DFT results

Q: What does DFT-LDA give for a slab model of the (0001) surface of Si3N4 (around 7 angstroms thick, outermost nitrogen swapped out for antimony)?
A: The electron affinity is 3.93 eV.

Task: estimate the PET-OMAD-S (machine-learned potential) result for Nb substituting for Ta in TiTaSi2 (P-6m2) (1 in 9) (remark: doubtful).
Answer: energy of substitution -0.09 eV